Simulation summary

Within DFT-HSE06, GaAlSiO5 [Cmc21, #36] is found to have a CBM effective mass of 0.41 m_e.

Within HSE06+D3, a sheet of BiSeI [P21/m] (3 layers) is found to have a CBM effective mass of 0.21 m_e.

Bi2Ba2O2Te3 [C2/m, #12] was studied in vdW-DF2 (remark: doubtful), where its CBM effective mass equals 0.26 m_e.

Ga3InSr2S8 [P222, #16] was studied in DFT-r2SCAN, where its CBM effective mass equals 0.59 m_e.

Cu2ZnSiS3Te [Cm] was studied in TM, where its CBM effective mass equals 0.21 m_e.

AgZn2F5 [Cmcm, #63] was studied in DFT-PBEsol, where its CBM effective mass equals 0.44 m_e.

Within DFT-PBEsol, K2CsAt3 [P-3m1, #164] is found to have a CBM effective mass of 0.26 m_e.

Within r2SCAN+D3(BJ), W2SnS4Se2 [Cm] (remark: doubtful) is found to have a CBM effective mass of 0.59 m_e.

Within DFT-PBEsol, GaAl2B3N6 [P31m, #157] is found to have a CBM effective mass of 0.71 m_e.

A sheet of CuTeSeCl [P21/c] (2 layers) was studied in DFT (LDA) (remark: doubtful), where its CBM effective mass equals 2.95 m_e.

Within HISS, HfCu2SSe2 [C2/m, #12] is found to have a CBM effective mass of 0.84 m_e.

Al2Ga3B3P8 [P222, #16] was studied in DFT-PBEsol, where its CBM effective mass equals 0.39 m_e.

Cs2HOCl [P21/m] was studied in TASK, where its CBM effective mass equals 0.46 m_e.

Within r2SCAN+rVV10, SnPb2SSe2 [P-3m1, #164] (remark: doubtful: the gap is so narrow that the bands may be inverted) is found to have a CBM effective mass of 0.12 m_e.

ZnAlGaSiAs4 [I-4] was studied in DFT-r2SCAN (remark: doubtful: two programs disagree under PBEsol), where its CBM effective mass equals 0.35 m_e.

Ba2ThAg2Se5 [C2/m] was studied in DFT-PBEsol, where its CBM effective mass equals 0.46 m_e.

Within DFT-r2SCAN, wurtzite AlAs [P63mc] is found to have a CBM effective mass of 0.31 m_e. In experiments on AlAs (F-43m), the electron mass is 0.71 m_e (low temperature).

In2KF7 [Cmmm, #65] was studied in DFT-r2SCAN, where its CBM effective mass equals 0.49 m_e.

Ag2SiSTe2 [Cmc21] was studied in DFT-r2SCAN, where its CBM effective mass equals 0.17 m_e.

ZnCdMg2Se4 [P3m1, #156] was studied in DFT-r2SCAN, where its CBM effective mass equals 0.16 m_e.

CdPb3SSe3 [Imm2, #44] was studied in rVV10 (remark: doubtful), where its CBM effective mass equals 0.22 m_e.

Within BEEF-vdW, BeAg2SnTeS3 [P1] is found to have a CBM effective mass of 0.14 m_e.

Within TASK, Sr4SeSI4 [C2/m] (remark: doubtful) is found to have a CBM effective mass of 0.63 m_e.

Within r2SCAN+D3(BJ), Al4InPSb4 [I-4, #82] is found to have a CBM effective mass of 0.30 m_e.